Calculated properties

Compound & System & Method & Remark & Specific resistance added to the clean boundary's [fΩ m²] & Specific resistance [fΩ m²] & Mean electron reflection probability [%] & Landauer conductance per area [×10¹⁵ S/m²] \\
\hline
F solute at the fcc Al Σ3 (112)[1$\bar{1}$0] STGB & substituting for Al, 2.56 solute atoms per nm² & r2SCAN + Landauer transport & this method missed its lab check on pure metals' clean boundaries; may not be converged & 0.165 & 0.503 & 41.6 & 0.8262 \\
P_Si at the Σ9 (221)[1$\bar{1}$0] STGB in fluorite-type CoSi$_2$ & 0.79 solute atoms per nm² & r2SCAN + Landauer transport & this method missed its lab check on pure metals' clean boundaries; may not be converged & -0.1 & 1.89 & 60.5 & 0.3210 \\
F at the Σ = 9 (221)[1$\bar{1}$0] symmetric tilt grain boundary in fcc Ir & substituting for Ir, 1.13 solute atoms per nm² & PBEsol + Landauer transport & the same calculation in r2SCAN missed its lab check on pure metals' clean boundaries; may not be converged & 0.023 & 0.633 & 55.6 & 0.8776 \\
(21$\bar{3}$1) twin boundary in hcp ruthenium containing manganese impurities & substituting for Ru, 1.07 solute atoms per nm² & PBEsol + Landauer transport & the same calculation in r2SCAN missed its lab check on pure metals' clean boundaries; what a magnetic solute adds depends strongly on the functional; may not be converged & 0.018 & 0.785 & 54.3 & 0.6909 \\
B at the Σ5 (210)[001] symmetric tilt boundary in body-centred cubic W & substituting for W, 1.11 solute atoms per nm² & PBEsol + Landauer transport & the same calculation in r2SCAN missed its lab check on pure metals' clean boundaries; the solute changed the boundary's structure; the functionals differ widely on the added resistance; may not be converged & -0.12 & 1.21 & 53.0 & 0.4390 \\
Ru impurity in a Σ7 [$\bar{1}$11](321) symmetric tilt boundary of FCC Rh & substituting for Rh, 1.23 solute atoms per nm² & LAK + Landauer transport & the same calculation in r2SCAN missed its lab check on pure metals' clean boundaries; may not be converged & 0.014 & 0.509 & 54.2 & 1.066 \\
Ni solute at the Σ13(510)[001] symmetric tilt grain boundary of fcc Cu & substituting for Cu, 1.02 solute atoms per nm² & r2SCAN + Landauer transport & this method missed its lab check on pure metals' clean boundaries; the solute hardly binds there; the solute's site lies off the boundary plane; may not be converged & 0.018 & 0.130 & 12.8 & 0.9846 \\
Mn occupying the Ni sublattice at the Σ9 (221)[1$\bar{1}$0] symmetric tilt boundary of CsCl-structured NiAl & 4.06 solute atoms per nm² & LDA + Landauer transport & the same calculation in r2SCAN missed its lab check on pure metals' clean boundaries; a lower structure may exist; the functionals differ widely on the added resistance; what a magnetic solute adds depends strongly on the functional; may not be converged & 0.050 & 1.09 & 53.8 & 0.4926 \\